Rb2PbSb2 (Ibam), on the lattice of Cs2PbSb2 / HSE / lowest zone-centre optic mode frequency (negative when imaginary) 29.32 1/cm
AlBaH₆Na (No. 216) / GGA-PBEsol / lowest zone-centre optic mode frequency (negative when imaginary) 105.2 1/cm / ε_∞ (isotropic average) 4.231 / long-wavelength refractive index n_∞ averaged over polarisation directions 2.057 / birefringence (n_e − n_o) 0.000
AsCd₄P₂Rb (No. 166), under biaxial strain of +1.5% in the (0001) plane, other dimensions fixed / r²SCAN / lowest zone-centre optic mode frequency (negative when imaginary) 35.57 1/cm
Co₂GeMn (No. 225), under 5 GPa / GGA-PBEsol / lowest zone-centre optic mode frequency (negative when imaginary) 233.5 1/cm
AlMo₂ (No. 139) / EAM (force field) (remark: doubtful: it relaxed to a cell whose proportions differ from the given one's by over 8%) / lowest zone-centre optic mode frequency (negative when imaginary) 154.6 1/cm
1T-HfS₂ (No. 164), ε_[112̄0] = -4.5%, uniaxial / rev-vdW-DF2 / lowest zone-centre optic mode frequency (negative when imaginary) 144.7 1/cm / direction-averaged lattice contribution to the thermal conductivity at 300 K 13.46 W/(m·K) / direction-averaged lattice contribution to the thermal conductivity at 300 K with every element isotopically pure 13.56 W/(m·K)
CoIr3Sb4S4 (R3) / HSE / lowest zone-centre optic mode frequency (negative when imaginary) 109.2 1/cm
CaGa₃Zn (No. 119) / HSE12 / lowest zone-centre optic mode frequency (negative when imaginary) 70.14 1/cm